Computed values

Mg2In3Bi4 intermetallic in C2/m, monoclinic
functional: r2SCAN+rVV10
remark: elastically unstable
ρ: 7.89 g cm⁻³

barium copper uranium oxide Ba2CuUO6 in I4/mmm, tetragonal
functional: DFT-r2SCAN
ρ: 7.51 g cm⁻³

LuWO4 in I41/a
functional: r2SCAN+U
ρ: 9.76 g cm⁻³

PdIrTe6 in R-3
functional: r2SCAN+rVV10
ρ: 8.74 g cm⁻³